DFT results

[r2SCAN meta-GGA] Hf2Ta2NbC5 [C2/m, no. 12]: lattice parameter a = 10.63 Å, unit cell dimension b = 3.204 Å, c-axis length = 7.846 Å
[GGA-PBEsol] Bi2SeTe2, sheet: VBM depth below vacuum = 5.43 eV
[RPBE] Rb2Mg2SbBi [P4mm, no. 99], neutral vacant bismuth site (Va_Bi), 24-atom cell, from the pure elements (remark: doubtful: it includes the strain energy of another functional's geometry): E_f = 2.55 eV
[GGA-PBEsol] Fe (iron) [Fm-3m, no. 225]: DOS near EF (about ±0.2 eV) = 1.606 states/eV per atom, average band velocity magnitude at EF = 3.771 10⁵ m/s, spin polarisation in the vicinity of the Fermi level = -3.75 %
[GGA-PBE] B20 NiSi [P213], As substituting for Si, 1 in 16: lattice parameter a = 4.542 Å, doped-site bond distance d_avg, averaged over the 7 nearest neighbours = 2.536 Å, volume change per atom = 1.575 %
[WC] NiAs-type SnCu [P63/mmc], (10-10) surface, 14.1 Å film (remark: doubtful: it includes the strain energy of another functional's geometry): surface energy = 1.15 J/m2
[rVV10] ordered Ge1.5Si1.5N4 [Pm, no. 6], neutral vacant germanium site (Va_Ge) (site 3 of 3), 28-atom cell (remark: doubtful: the moment doesn't fit the electron count, so bands are partly filled on this k-mesh): total spin moment per cell = 2.116 μ_B, highest spin moment of any atom = 0.510 μ_B
[r2SCAN meta-GGA] NiPt7 [P4/mmm, no. 123], far pair (remark: doubtful): pair association energy (negative favors association) = -0.503 eV